[WC] Zr4NiPd [I422] (remark: doubtful: it includes the strain energy of another functional's geometry): energy of formation = -0.41 eV per atom
[r2SCAN] orthorhombic MgZnGeO4 [Imma, #74]: energy of formation = -2.14 eV per atom
[PBEsol] trigonal Sc2MnOs2Sn [P-3m1, #164]: energy of formation = -0.16 eV per atom
[LDA] trigonal SrLaAg2P2 [P-3m1, #164] (remark: doubtful: it includes the strain energy of another functional's geometry): energy of formation = -0.83 eV per atom
[AM05] PdPt3Ag2Ga2 [I4mm] (remark: doubtful: it includes the strain energy of another functional's geometry): energy of formation = -0.41 eV per atom
[LDA] tetragonal Mg3RhCu2 [P4/mmm, #123]: energy of formation = -0.22 eV per atom
[PBEsol] orthorhombic Hf2TaIrO8 [Cmm2, #35]: energy of formation = -2.71 eV per atom
[PET-OMat-S (machine-learned potential)] KNaTeBr6 [P312]: energy of formation = -1.11 eV per atom
[PBEsol] orthorhombic Cd2HgZnSe2S2 [Pmm2, #25]: energy of formation = -0.52 eV per atom
[r2SCAN+SOC] TiMoCAs [P63mc]: energy of formation = -0.67 eV per atom
[PET-OMAD-S (machine-learned potential)] orthorhombic La3In2 [Immm, #71]: energy of formation = -0.50 eV per atom
[rSCAN] Al5P3Se3 [Pmm2] (remark: doubtful: it includes the strain energy of another functional's geometry): energy of formation = -0.87 eV per atom
[r2SCAN+D3(BJ)-ATM] orthorhombic Cu2GeS2Se [Imm2, #44]: energy of formation = -0.42 eV per atom
[r2SCAN] monoclinic RbAlTe2 [C2/c, #15]: energy of formation = -0.97 eV per atom
[PBEsol] Ti3Se [R-3c]: energy of formation = -0.27 eV per atom
[r2SCAN] hexagonal ZrV2C [P63/mmc, #194]: energy of formation = -0.29 eV per atom
[MS-B86bl] monoclinic CoNi3Ag2 [P2/m, #10] (remark: doubtful: it includes the strain energy of another functional's geometry): energy of formation = 0.23 eV per atom
[PBEsol] monoclinic K2ThSnS4 [P2/m, #10]: energy of formation = -1.41 eV per atom
[r2SCAN] monoclinic MgPb2SnSe3S [Pm, #6]: energy of formation = -0.77 eV per atom
[LDA] trigonal SrMg2F6 [P-31m, #162]: energy of formation = -3.89 eV per atom
[r2SCAN] rhombohedral silver gallium disulfide [R3m, #160]: energy of formation = -0.48 eV per atom [lab value: AgGaS2 (I-42d): formation enthalpy -302.8 kJ/mol (298 K, EMF)]
[BEEF-vdW] cubic ScTiFe4 [F-43m, #216] (remark: doubtful): energy of formation = -0.26 eV per atom
[r2SCAN] tetragonal NbVAl2 [I4/mmm, #139]: energy of formation = -0.31 eV per atom
[r2SCAN+SOC] orthorhombic CdHg3ZnSe5 [Imm2, #44]: energy of formation = -0.48 eV per atom
[vdW-DF3-opt1] rhombohedral CaMgAsCl [R-3m, #166]: energy of formation = -1.63 eV per atom
[r2SCAN] trigonal Y2HfN3 [P-3m1, #164]: energy of formation = -1.98 eV per atom
[PBEsol] LuBS3 [C2/m]: energy of formation = -1.14 eV per atom
[LDA] trigonal NiCo2Ge2 [P3m1, #156]: energy of formation = -0.25 eV per atom
[WC] ZrCuAg2 [I-4m2] (remark: doubtful: it includes the strain energy of another functional's geometry): energy of formation = -0.03 eV per atom
[HSE06] hexagonal Ta2Ti2VN5 [P-6m2, #187] (remark: doubtful: it includes the strain energy of another functional's geometry): energy of formation = -1.33 eV per atom
[MACE-MPA-0 (machine-learned potential)] tetragonal PtCd2In [P4/mmm, #123]: energy of formation = -0.14 eV per atom
[PBEsol] tetragonal Zr2O [P42/mnm, #136]: energy of formation = -1.88 eV per atom